Computed values

compound	space group	system	method	remark	result
N on O's site in amorphous Ga-Zn oxide (Ga:Zn = 5:1)	-	at an O site originally bonded to Ga at 1.84 Å, Ga at 1.92 Å, Ga at 1.96 Å, Fermi level at the conduction band minimum, against ½N2 and ½O2	HSE06	a learned potential made the glass; not checked against measurements, and a related check on crystals missed; a single hole may be bound too weakly; one site in one model	E<sub>f</sub> (q = 0) 4.72 eV
an adlayer of CHC on Al-terminated Al3Ti(110)	-	1.4 nm² cell	RPBE//rev-vdW-DF2	not checked against measurements; the surface itself rearranges; at best metastable in rev-vdW-DF2; may be far too high, as forms that rebuild the surface were set aside	ΔE<sub>f</sub> per adsorbate at 12.9 nm^-2 vs. CH<sub>4</sub>(g) and H<sub>2</sub>(g), mean 4.23 eV
Nb-for-Al substitution in the amorphous Al<sub>2</sub>O<sub>3</sub> layer of an Mo(110)-electrode stack	-	2.4 Å from the electrode's outer plane at interface 1, at a site bonded to 4 O, 8.9×10¹³ per cm²	r2SCAN	one site in one model; includes another atom's leaving its site	Bader charge transfer from defect to electrode, in electrons gained by the electrode 0.36; closest-neighbor bond length of the Nb atom, to O 1.88 Å; net atomic charge of Nb from Bader analysis 2.02 e
2H-WS<sub>2</sub> (P63/mmc) doped on the S site to Br/(Br + S) = 6.25% (2.3×10²¹ cm⁻³)	-	bulk layered crystal, periodic array of neutral dopants, at the undoped r2SCAN+rVV10 lattice	r2SCAN on r2SCAN+rVV10 geometries	the same calculation in HSE06 missed its lab check	relative shift in the optical (conductivity) effective mass caused by the spin–orbit interaction (undoped host, rigid-band model, matched electron concentration) 14 %
asymmetric 46.8° grain boundary (1 -12 8)/(14 -3 2) (Σ19) in fcc Ir	-	-	PBEsol + Landauer transport	the same calculation in r2SCAN missed its lab check	area-specific resistance 0.501 fΩ m²; electron reflection coefficient R (mean), (1 -12 8) side incidence 50.7 %; electron reflection coefficient R (mean), (14 -3 2) side incidence 50.8 %; Landauer conductance per unit area 1.013 ×10¹⁵ S/m²
Ru in place of one Si atom 2.1 Å below the Ru/Si-terminated CsCl-type RuSi(110) surface	-	-	RPBE on rescaled rev-vdW-DF2 geometries	the same calculation in rev-vdW-DF2 missed its lab check on pure metals	substitutional formation energy E<sub>form</sub> (Ru supplied by solid ruthenium, Si removed to solid silicon) 2.51 eV; seg. energy (ref. like site at depth 4.2 Å, negative favors this site) -0.34 eV
initially bare Si(100), with buckled dimers (p(2×2)), after adsorbing 0.8 HF per nm²	-	1.18 nm² cell	r2SCAN+rVV10	this method missed its lab check on level shifts	vacuum level shift relative to the unmodified surface, referenced to the electrostatic potential deep in the slab 0.10 eV
N1 Ta1	P-6m2	WC-type structure, in shear on (11-22) along [11-2-3], other stresses relaxed	r2SCAN	-	stored elastic energy under 21% shear deformation 392.7 meV per atom; stored elastic energy under 24.5% shear deformation 514.6 meV per atom; stored elastic energy under 28% shear deformation 641.3 meV per atom
fluorinated rutile SnO2(110), with 4.7 terminal F and 4.7 bridging F per nm², after adsorbing 3.1 HF per nm²	-	removal of one surface atom as SnF4(g), 1.29 nm² cell	RPBE//r2SCAN+rVV10	not checked against measurements; a rebuilt layer, which a real surface needn't reach; an upper bound; sensitive to the slab's thickness	energy required for removal at the least strongly held site found, any ligands being taken from the surface 0.28 eV
in-layer Mo interstitial defect in free-standing ML 2H-MoSe<sub>2</sub>	-	-	HSE06	the same atoms are lower as another defect; such values missed their lab check	(+/0) thermodynamic transition level above the valence band edge 0.62 eV; (+/0) thermodynamic transition level below the conduction band edge 1.36 eV; CTL (+1/0) w.r.t. vacuum -5.10 eV; (0/−) thermodynamic transition level above the valence band edge 1.65 eV; (0/−) thermodynamic transition level below the conduction band edge 0.32 eV; CTL (0/-1) w.r.t. vacuum -4.07 eV
Si–Si bond-breaking reaction of F⁻ with Si(SiH<sub>3</sub>)(SnH<sub>3</sub>)(OH)-SiH<sub>3</sub>, a cluster model for SiGeSn, in water	-	3 further explicit waters, etchant at 1 mol/L, associative path	ωB97M-V/SMD//B3LYP-D4	this method missed its lab check	electronic energy change on forming the reactant complex from the isolated reactants -50.4 kJ/mol; electronic energy of the first transition state (Si-F bond formation) relative to the separated reactants -32.7 kJ/mol; electronic energy of the first intermediate (adduct) relative to the separated reactants -49.7 kJ/mol; TS2 electronic energy referenced to the free reactants (Si-Si bond-breaking step) 8.9 kJ/mol; ΔE<sub>elec</sub> of INT2 (bond broken, new group on the center) vs. separated reactants -3.7 kJ/mol; electronic energy of the third transition state (hydrogen transfer) with respect to the separated reactants 2.0 kJ/mol
rock salt-type AlN:Ca,Hf (16.7% Ca, 16.7% Hf, relative to all cations)	-	stress-free, one quasi-random Al32Ca8Hf8N48 cell	HSE06 on r2SCAN+rVV10 geometries	the same calculation in r2SCAN+rVV10 missed its lab check	total energy difference with respect to the wurtzite phase 227.6 meV per formula unit
gaseous Rh(acac)(C2H4)2	-	name: (acetylacetonato)bis(ethylene)rhodium	ωB97M-V//ωB97X-D3(BJ)	-	Rh 4d component of the MO hosting the attached electron after geometry relaxation of the anion 69 %; C 2p component of the MO hosting the attached electron after geometry relaxation of the anion 12 %; O 2p component of the MO hosting the attached electron after geometry relaxation of the anion 9 %; Rh 5s component of the MO hosting the attached electron after geometry relaxation of the anion 5 %; RMS orbital radius of the additional electron in the relaxed negative ion 1.5 Å
gas-phase ion-pair dissociation e⁻ + CF<sub>3</sub>SF<sub>5</sub> → SF<sub>5</sub>CF<sub>2</sub>⁺ + F⁻ + e⁻	-	parent molecule: trifluoromethylsulfur pentafluoride	r2SCAN-D4//ωB97X-D3(BJ)	not checked against measurements	reaction threshold energy from thermochemistry at 0 K 11.00 eV
the aqueous cleavage of the Si-O bond of Si(CH3)3-OSi(CH3)2(OSi(CH3)3) by acid hydrolysis with H3O⁺	-	3 further explicit waters, etchant at 1 mol/L, direct path with no adduct	LC-ωPBE-D3(BJ)/SMD//B3LYP-D4	this method missed its lab check; the change with temperature is unreliable; probably too high, as the hydronium must stay beside the bond	base-10 logarithm of the per-bond Eyring rate in s⁻¹ at 80 °C and an etchant concentration of 1 mol L⁻¹ -1.6; base-10 logarithm of the per-bond Eyring rate in s⁻¹ at 160 °C and an etchant concentration of 1 mol L⁻¹ -0.4
zinc blende AlN with Zr on 18.8% of the cation sites and compensating vacancies on 6.25% of the cation sites	-	stress-free, one quasi-random Al36Zr9N48 cell	r2SCAN	the same calculation in HSE06 missed its lab check	calculated bandgap (counting any defect levels) 1.84 eV